r2SCAN on HSE06 geometries gives interstitial Mn in diamond cubic Si [Fd-3m] (charge 0, spin 3/2, about C3v symmetry, nucleus: Si with 4 Si at 2.35 to 2.36 Å, 5.94 Å from the atom with the most spin, mean of 3 alike) (remark: the isotropic part lacks core polarization) an isotropic ²⁹Si hyperfine coupling a of 3.65 MHz and an axial ²⁹Si hyperfine coupling b (A∥ = a + 2b) of -0.18 MHz. HSE06 predicts that Fe at an interstitial site in 4H-SiC [P6₃mc, No. 186] (4H polytype, charge 0, spin 1, about C3v symmetry, nucleus: Si with 4 C at 1.81 to 1.89 Å, 3.86 Å from the atom with the most spin, mean of 3 alike) (remark: the isotropic part lacks core polarization) has an isotropic ²⁹Si hyperfine coupling a of -12.7 MHz and an axial ²⁹Si hyperfine coupling b (A∥ = a + 2b) of -1.14 MHz. HSE06 predicts that C substituting for Si adjacent to B substituting for Si in β-Si₃N₄ (charge +1, spin 1, about Cs symmetry, nucleus: Si with 4 N at 1.70 to 1.81 Å, 1.81 Å from the atom with the most spin) (remark: the isotropic part lacks core polarization) has an isotropic ²⁹Si hyperfine coupling a of 21.3 MHz and an axial ²⁹Si hyperfine coupling b (A∥ = a + 2b) of 0.63 MHz. DD-PBE0 on HSE06 geometries gives Cu substituting for Si in α-quartz SiO₂ [P3₂21, No. 154] (charge +1, spin 2, about C2 symmetry, nucleus: Si with 4 O at 1.60 to 1.65 Å, 3.08 Å from the atom with the most spin, mean of 2 alike) (remark: a lower, rearranged state exists; the isotropic part lacks core polarization) an isotropic ²⁹Si hyperfine coupling a of 4.70 MHz and an axial ²⁹Si hyperfine coupling b (A∥ = a + 2b) of -0.40 MHz.